Calculated properties

monoclinic As1 S1 Zr1 (C2/m), neutral vacant S site, 30-atom cell, from the pure elements by PET-MAD-S 1.6 (machine-learned potential) => formation energy 3.27 eV
orthorhombic Al3 As8 Ga2 In3 (P222), neutral As antisite on the Al site (site 2 of 2), 32-atom cell, from the pure elements by r²SCAN+D3(BJ)-ATM => formation energy 2.70 eV
hexagonal As2 Ca1 Ni2 Y1 (P6_3/mmc), neutral vacant Y site, 36-atom cell, from the pure elements by hybrid DFT (HSE06) (remark: doubtful: it includes the strain energy of another functional's geometry) => formation energy 5.48 eV
monoclinic Al1 As2 In5 P4 (Pm), neutral Al antisite on the P site (site 4 of 4), 24-atom cell, from the pure elements by DFT-PBEsol (remark: doubtful) => formation energy 2.71 eV
monoclinic Ca1 Cu9 Sc2 (C2/m), neutral Cu antisite on the Sc site, 36-atom cell, from the pure elements by DFT (r2SCAN) => formation energy 0.78 eV
rhombohedral Al2 As7 Ga1 In4 (R3m), neutral F interstitial, 42-atom cell, from the pure elements by DFT (r2SCAN) => formation energy -2.14 eV
PbGe2Br6 (R-3m), neutral Ge vacancy, 36-atom cell, from the pure elements by DFT (LDA) (remark: doubtful: it includes the strain energy of another functional's geometry) => formation energy 2.82 eV
tetragonal Cu1 Hf1 Pd2 (P4/mmm), neutral vacant Cu site, 32-atom cell, from the pure elements by DFT-PBEsol => formation energy 0.93 eV
trigonal C4 Mo1 Si2 Ti5 (P3m1), neutral vacant Si site (next to 6 Ti), 48-atom cell, from the pure elements by DFT (r2SCAN) => formation energy 2.12 eV
Nb2WMoSe8 (P-6m2), neutral W-on-Se antisite (site 3 of 4), 36-atom cell, from the pure elements by PET-MAD-S 1.6 (machine-learned potential) (remark: doubtful: it includes the strain energy of another functional's geometry) => formation energy 5.18 eV
trigonal As2 Au2 Ba1 Ca1 (P-3m1), neutral Ba self-interstitial, 24-atom cell, from the pure elements by r²SCAN+SOC (remark: doubtful: a label or description may not fit the structure that was computed) => formation energy 2.53 eV
Ti2PdSi2 (C2/m), neutral Ti vacancy (site 1 of 2), 30-atom cell, from the pure elements by PET-OMAD-S (machine-learned potential) => formation energy 2.72 eV
orthorhombic Au4 In5 Sn3 (Fmm2), neutral vacant In site (site 1 of 3), 24-atom cell, from the pure elements by TPSS (remark: doubtful: it includes the strain energy of another functional's geometry) => formation energy 0.73 eV
rhombohedral C2 Li1 O6 Sc1 (R-3), neutral vacant C site, 30-atom cell, from the pure elements by MACE-MPA-0 (machine-learned potential) => formation energy 6.55 eV
Mn5Co6Ge (Immm), neutral Ge-on-Mn antisite (site 2 of 3), 24-atom cell, from the pure elements by MACE-MPA-0 (machine-learned potential) => formation energy -0.34 eV
orthorhombic ordered WS0.5Se1.5 (Pmm2), neutral vacant S site, 24-atom cell, from the pure elements by rVV10 => formation energy 3.44 eV
tetragonal Co4 Mn3 Pt1 (P4mm), neutral vacant Pt site, 32-atom cell, from the pure elements by PET-OMat-S (machine-learned potential) => formation energy 2.44 eV
tetragonal La8 Sb5 Te1 (I-4), neutral vacant Sb site (site 2 of 2), 28-atom cell, from the pure elements by DFT (LDA) (remark: doubtful: it includes the strain energy of another functional's geometry) => formation energy 4.09 eV
trigonal Cd7 Hg1 S6 Te2 (P3m1), neutral vacant S site (site 6 of 6), 48-atom cell, from the pure elements by TM (remark: doubtful: it includes the strain energy of another functional's geometry) => formation energy 2.15 eV
Ba4RhO (P2/m), neutral Rh vacancy, 24-atom cell, from the pure elements by hybrid DFT (HSE06) (remark: doubtful: it includes the strain energy of another functional's geometry) => formation energy 1.07 eV
orthorhombic Al1 As1 In1 P1 (Pmm2), neutral As antisite on the In site (next to 2 As and 2 P), 32-atom cell, from the pure elements by DFT-PBEsol => formation energy 1.75 eV
HfMoFe4 (F-43m), neutral Mo-on-Hf antisite, 24-atom cell, from the pure elements by hybrid DFT (HSE06) (remark: doubtful: it includes the strain energy of another functional's geometry) => formation energy 0.22 eV
tetragonal C3 Ti1 Zr2 (I4/mmm), neutral vacant Zr site, 30-atom cell, from the pure elements by DFT (r2SCAN) => formation energy 9.40 eV
tetragonal Al1 Cu2 Ti1 (P4mm), neutral vacant Al site (site 2 of 3), 48-atom cell, from the pure elements by SevenNet-l3i5 (machine-learned potential) => formation energy 0.85 eV
monoclinic Au1 Bi1 Se3 Sr1 (P2_1/m), neutral vacant Se site (next to 2 Au), 24-atom cell, from the pure elements by DFT (r2SCAN) (remark: doubtful: it includes the strain energy of another functional's geometry) => formation energy 1.27 eV
monoclinic As2 Au1 In1 (C2/m), neutral In antisite on the As site, 36-atom cell, from the pure elements by DFT (r2SCAN) => formation energy 0.41 eV
tetragonal Ba1 P2 Pd4 Sn1 (P4/mmm), neutral vacant Pd site, 32-atom cell, from the pure elements by PET-OMAD-S (machine-learned potential) => formation energy 1.26 eV
tetragonal Au4 Ba2 Ga1 Zn3 (P-4m2), neutral vacant Zn site (5-fold site), 30-atom cell, from the pure elements by hybrid DFT (HSE06) (remark: doubtful: it includes the strain energy of another functional's geometry) => formation energy 0.51 eV
TiW2Al5 (P4/mmm), neutral Al-on-W antisite (next to 12 Al), 32-atom cell, from the pure elements by hybrid DFT (HSE06) (remark: doubtful: it includes the strain energy of another functional's geometry) => formation energy 0.33 eV
tetragonal Ir2 Mg1 Ta1 (P4/mmm), neutral Ta antisite on the Ir site, 32-atom cell, from the pure elements by SCAN (remark: doubtful: it includes the strain energy of another functional's geometry) => formation energy 2.22 eV
orthorhombic Cr3 N4 Nb4 W1 (Amm2), neutral vacant Nb site (site 2 of 3), 24-atom cell, from the pure elements by BEEF-vdW (remark: doubtful: it includes the strain energy of another functional's geometry) => formation energy 2.88 eV
triclinic As1 In1 Pd3 (P1), neutral vacant Pd site (site 6 of 6), 30-atom cell, from the pure elements by PET-OMat-S (machine-learned potential) => formation energy 1.31 eV